| compound | symmetry | case | method | remark | E_form [eV] |
|---|---|---|---|---|---|
| In3Al4As7 | Cm | neutral As vacancy (V_As) (site 5 of 7), supercell size: 42 atoms, reference: pure elements | LDA | doubtful: it includes the strain energy of another functional's geometry | 2.63 |
| AgCu2Al | P4mm | neutral Ag on the Cu site (Ag_Cu) (8-fold site), supercell size: 32 atoms, reference: pure elements | r²SCAN | - | 0.56 |
| TaOI2 | - | neutral Ta vacancy (V_Ta) in a sheet, supercell size: 32 atoms, reference: pure elements | r²SCAN | - | 6.03 |
| MgMnPd14 | P4/mmm | neutral Pd vacancy (site 2 of 5), 32-atom cell, from the pure elements | GGA-PBEsol | - | 1.38 |
| Y2Pt4Al3Ge | P-4m2 | neutral Al on the Pt site (Al_Pt) (site 2 of 3), supercell size: 30 atoms, reference: pure elements | vdW-DF-cx | doubtful: it includes the strain energy of another functional's geometry | 1.22 |
| VSe2 | P63/mmc | neutral N interstitial, 36-atom cell, V-rich | rVV10 | - | 1.40 |
| In2AlPSb2 | Cm | neutral Sb vacancy (V_Sb) (site 1 of 4), supercell size: 36 atoms, reference: pure elements | HSE06 | doubtful: it includes the strain energy of another functional's geometry | 2.68 |
| YSc2O4 | Cmcm | neutral O interstitial (O_i), supercell size: 42 atoms, reference: pure elements | HSE06 | doubtful: it includes the strain energy of another functional's geometry | -3.28 |
| Mg3Y3Au2Ga | P-62m | neutral Y vacancy (V_Y), supercell size: 27 atoms, reference: pure elements | PET-OMAD-S (machine-learned potential) | - | 2.54 |
| LaMnAl3 | Pm-3m | neutral N interstitial, 40-atom cell, from the pure elements | HSE06 | doubtful: it includes the strain energy of another functional's geometry | -0.45 |
| Ga2Al4P3Sb3 | P-4m2 | neutral Al vacancy (site 2 of 2), 24-atom cell, from the pure elements | SCAN+rVV10 | doubtful: it includes the strain energy of another functional's geometry | 3.35 |
| MgMnBi2S4Br2 | C2/m | neutral Br vacancy, 30-atom cell, from the pure elements | r²SCAN+rVV10 | not the ground state; doubtful: it includes the strain energy of another functional's geometry | 3.73 |
| Hf2GaC | R-3m | neutral Hf vacancy (V_Hf), supercell size: 28 atoms, reference: pure elements | TM | doubtful: it includes the strain energy of another functional's geometry | 5.70 |
| In6PAs3Sb2 | P-4m2 | neutral P interstitial, 24-atom cell, from the pure elements | MS1 | doubtful: it includes the strain energy of another functional's geometry | 2.27 |
| MgZn3S2Se2 | P3m1 | neutral Zn interstitial, 64-atom cell, from the pure elements | r²SCAN+D3(BJ)-ATM | - | 2.92 |
| ordered PbSn2Se2.5Te0.5 | P3m1 | neutral Se vacancy (V_Se) (site 4 of 5), supercell size: 36 atoms, reference: pure elements | r²SCAN+SOC | doubtful: it includes the strain energy of another functional's geometry | 2.18 |